Simulation summary

* substitutional Sb solute at the (221)[1-10] Σ9 symmetric tilt grain boundary of fcc Cu, one Sb atom per 0.39 nm² of boundary, pulled along its normal at 0 K with the lateral lattice held, 80-site bicrystal 5.1 Å across at its narrowest with boundaries 12 Å apart, strain counted from the clean bicrystal's length, tension positive: r²SCAN normal stress at 0% elongation -4.6 GPa, normal stress at 3% elongation 1.8 GPa, normal stress at 6% elongation 6.3 GPa, normal stress at 9% elongation 9.4 GPa, normal stress at 12% elongation 11.9 GPa, normal stress at 13.5% elongation 12.8 GPa
* Σ5 (310)/[001] symmetric tilt boundary in face-centred cubic Ag, pulled along its normal at 0 K with the lateral lattice held, 40-site bicrystal 4.1 Å across at its narrowest with boundaries 13 Å apart, 450 eV cutoff, strain counted from the clean bicrystal's length, tension positive: RPBE (remark: not fully relaxed) normal stress at 18% elongation 4.1 GPa, normal stress at 21% elongation 4.1 GPa